First-principles data

At the HSE level, S on O's site next to interstitial Cu in monoclinic HfO2 (P21/c) (charge 0, spin 1/2, on the O site with 3 Hf at a mean 2.08 Å, about C1 symmetry, nucleus: O with 1 Cu at 1.98 Å and 3 Hf at 2.10 to 2.18 Å, 1.98 Å from the atom with the most spin) (remark: this charge is never the stable one) shows an isotropic hyperfine interaction with the oxygen-17 nucleus of -26.6 MHz, a uniaxial hyperfine constant b of the oxygen-17 nucleus (A∥ = a + 2b) of -9.33 MHz, an eQV_zz/h at the ¹⁷O nucleus of -1.73 MHz, an EFG asymmetry parameter η of 0.55, a Voronoi spin population of the atom of 0.059 electrons and a s contribution to the site's PAW-sphere spin magnetisation of 0.003 electrons.